Calculated properties

Y3CuSnS7 (yttrium copper tin sulfide) (P63) was studied in r²SCAN, where its ⟨q_Bader⟩(Y) equals 2.05 e, its ⟨q_Bader⟩(Cu) equals 0.38 e, its ⟨q_Bader⟩(Sn) equals 1.62 e and its ⟨q_Bader⟩(S) equals -1.16 e.
Within r²SCAN, the Ti-Rh-Au compound TiRhAu2 (P4/nmm) is found to have a ⟨q_Bader⟩(Ti) of 1.56 e, a ⟨q_Bader⟩(Rh) of -0.58 e and a ⟨q_Bader⟩(Au) of -0.49 e.
Ag5Zn2Ga4 (C2/m) was studied in r²SCAN, where its ⟨q_Bader⟩(Ag) equals -0.18 e, its ⟨q_Bader⟩(Zn) equals 0.20 e and its ⟨q_Bader⟩(Ga) equals 0.12 e.
Tb3Ir2Ge3 (terbium iridium germanide) (Cmcm) was studied in r²SCAN, where its ⟨q_Bader⟩(Tb) equals 1.58 e, its ⟨q_Bader⟩(Ir) equals -1.51 e and its ⟨q_Bader⟩(Ge) equals -0.58 e.
Within r²SCAN, the Mn-Rh-Ga compound MnRhGa2 (P4/mmm) is found to have a ⟨q_Bader⟩(Mn) of 0.27 e, a ⟨q_Bader⟩(Rh) of -0.70 e and a ⟨q_Bader⟩(Ga) of 0.22 e.
Cs2KMn3F12 (cesium potassium manganese fluoride) (C2/c) was studied in r2SCAN+U, where its ⟨q_Bader⟩(Cs) equals 0.95 e, its ⟨q_Bader⟩(K) equals 0.91 e, its ⟨q_Bader⟩(Mn) equals 2.04 e and its ⟨q_Bader⟩(F) equals -0.74 e.
CsFN2 (C2/m) was studied in r2SCAN+rVV10, where its ⟨q_Bader⟩(Cs) equals 0.90 e, its ⟨q_Bader⟩(N) equals -0.01 e and its ⟨q_Bader⟩(F) equals -0.89 e.
CsRbCdBr4 (cesium rubidium cadmium bromide) (P21/m) was studied in r2SCAN+rVV10, where its ⟨q_Bader⟩(Cs) equals 0.86 e, its ⟨q_Bader⟩(Rb) equals 0.85 e, its ⟨q_Bader⟩(Cd) equals 0.97 e and its ⟨q_Bader⟩(Br) equals -0.67 e.
Cs3Mn3V4O16 (cesium manganese vanadium oxide) (P-1) was studied in r2SCAN+U, where its ⟨q_Bader⟩(Cs) equals 0.91 e, its ⟨q_Bader⟩(Mn) equals 1.87 e, its ⟨q_Bader⟩(V) equals 2.27 e and its ⟨q_Bader⟩(O) equals -1.09 e.
BaMgZnS3 (barium magnesium zinc sulfide) (Cmcm) was studied in r²SCAN, where its ⟨q_Bader⟩(Ba) equals 1.51 e, its ⟨q_Bader⟩(Mg) equals 1.71 e, its ⟨q_Bader⟩(Zn) equals 0.88 e and its ⟨q_Bader⟩(S) equals -1.37 e.
In2CrF4 (indium chromium fluoride) (P2/m) was studied in r2SCAN+U+rVV10, where its ⟨q_Bader⟩(In) equals 0.78 e, its ⟨q_Bader⟩(Cr) equals 1.65 e and its ⟨q_Bader⟩(F) equals -0.80 e.
Within r²SCAN, BaTi4S8 (barium titanium sulfide) (R-3m) is found to have a ⟨q_Bader⟩(Ba) of 1.58 e, a ⟨q_Bader⟩(Ti) of 1.81 e and a ⟨q_Bader⟩(S) of -1.10 e.
K2O5Se2 (P1) was studied in r²SCAN, where its ⟨q_Bader⟩(K) equals 0.89 e, its ⟨q_Bader⟩(Se) equals 1.98 e and its ⟨q_Bader⟩(O) equals -1.15 e.
Cu2InAlS4 (I-4) was studied in r²SCAN, where its ⟨q_Bader⟩(Cu) equals 0.53 e, its ⟨q_Bader⟩(In) equals 1.33 e, its ⟨q_Bader⟩(Al) equals 2.33 e and its ⟨q_Bader⟩(S) equals -1.18 e.
Within r²SCAN, Li4AlNbO6 (lithium aluminum niobium oxide) (C2) is found to have a ⟨q_Bader⟩(Li) of 0.90 e, a ⟨q_Bader⟩(Al) of 2.58 e, a ⟨q_Bader⟩(Nb) of 2.83 e and a ⟨q_Bader⟩(O) of -1.50 e.
Ruddlesden-Popper strontium orthotitanate (I4/mmm) was studied in r²SCAN, where its ⟨q_Bader⟩(Sr) equals 1.59 e, its ⟨q_Bader⟩(Ti) equals 2.32 e and its ⟨q_Bader⟩(O) equals -1.38 e.
Rb2UHfS6 (rubidium uranium hafnium sulfide) (R-3m) was studied in r2SCAN+rVV10, where its ⟨q_Bader⟩(Rb) equals 0.85 e, its ⟨q_Bader⟩(U) equals 2.16 e, its ⟨q_Bader⟩(Hf) equals 2.22 e and its ⟨q_Bader⟩(S) equals -1.01 e.
Ni2CuGa (Fm-3m) was studied in r²SCAN, where its ⟨q_Bader⟩(Ni) equals -0.19 e, its ⟨q_Bader⟩(Cu) equals 0.02 e and its ⟨q_Bader⟩(Ga) equals 0.36 e.
the Hf-Mo compound HfMo2 (I4/mmm) was studied in r²SCAN, where its ⟨q_Bader⟩(Hf) equals 1.09 e and its ⟨q_Bader⟩(Mo) equals -0.54 e.
Within r²SCAN, the Ag-Zn-Ga compound Ag6ZnGa8 (R-3) is found to have a ⟨q_Bader⟩(Ag) of -0.15 e, a ⟨q_Bader⟩(Zn) of 0.30 e and a ⟨q_Bader⟩(Ga) of 0.07 e.
AlS3Te (P21/c) was studied in r2SCAN+rVV10, where its ⟨q_Bader⟩(Al) equals 2.34 e, its ⟨q_Bader⟩(Te) equals 0.97 e and its ⟨q_Bader⟩(S) equals -1.10 e.
Within r²SCAN, the Y-Mg-In compound Y5MgIn6 (Immm) is found to have a ⟨q_Bader⟩(Y) of 1.38 e, a ⟨q_Bader⟩(Mg) of 1.30 e and a ⟨q_Bader⟩(In) of -1.37 e.
Within r²SCAN, Nd3CoGaS7 (neodymium cobalt gallium sulfide) (P63) is found to have a ⟨q_Bader⟩(Nd) of 1.99 e, a ⟨q_Bader⟩(Co) of 0.95 e, a ⟨q_Bader⟩(Ga) of 1.32 e and a ⟨q_Bader⟩(S) of -1.18 e.
Within r²SCAN, the Zn-In-Ga compound ZnIn2Ga (P4/mmm) is found to have a ⟨q_Bader⟩(Zn) of -0.07 e, a ⟨q_Bader⟩(In) of 0.08 e and a ⟨q_Bader⟩(Ga) of -0.09 e.
BaGa2TiO6 (C2/c) was studied in r²SCAN, where its ⟨q_Bader⟩(Ba) equals 1.62 e, its ⟨q_Bader⟩(Ga) equals 1.95 e, its ⟨q_Bader⟩(Ti) equals 2.23 e and its ⟨q_Bader⟩(O) equals -1.29 e.
the W-Rh-Ga compound WRh9Ga2 (P4/mmm) was studied in r²SCAN, where its ⟨q_Bader⟩(W) equals 1.19 e, its ⟨q_Bader⟩(Rh) equals -0.28 e and its ⟨q_Bader⟩(Ga) equals 0.67 e.
the Ag-Au-Sn compound Ag4Au4Sn (I4/mmm) was studied in r²SCAN, where its ⟨q_Bader⟩(Ag) equals 0.13 e, its ⟨q_Bader⟩(Au) equals -0.27 e and its ⟨q_Bader⟩(Sn) equals 0.57 e.
Y3CuGa3Si2 (yttrium copper gallium silicide) (P-62m) was studied in r²SCAN, where its ⟨q_Bader⟩(Y) equals 1.58 e, its ⟨q_Bader⟩(Cu) equals -0.67 e, its ⟨q_Bader⟩(Ga) equals -0.36 e and its ⟨q_Bader⟩(Si) equals -1.49 e.
CaMg2OsH8 (calcium magnesium osmium hydride) (P-3m1) was studied in r²SCAN, where its ⟨q_Bader⟩(Ca) equals 1.56 e, its ⟨q_Bader⟩(Mg) equals 1.68 e, its ⟨q_Bader⟩(Os) equals -0.43 e and its ⟨q_Bader⟩(H) equals -0.56 e.
Within r²SCAN, ScCu4P2 (R-3m) is found to have a ⟨q_Bader⟩(Sc) of 1.63 e, a ⟨q_Bader⟩(Cu) of 0.13 e and a ⟨q_Bader⟩(P) of -1.07 e.
Fr2InBr5 (francium indium bromide) (I4mm) was studied in r2SCAN+rVV10, where its ⟨q_Bader⟩(Fr) equals 0.87 e, its ⟨q_Bader⟩(In) equals 1.47 e and its ⟨q_Bader⟩(Br) equals -0.64 e.
Ca3YRhO6 (calcium yttrium rhodium oxide) (R-3c) was studied in r²SCAN, where its ⟨q_Bader⟩(Ca) equals 1.58 e, its ⟨q_Bader⟩(Y) equals 2.08 e, its ⟨q_Bader⟩(Rh) equals 1.18 e and its ⟨q_Bader⟩(O) equals -1.34 e.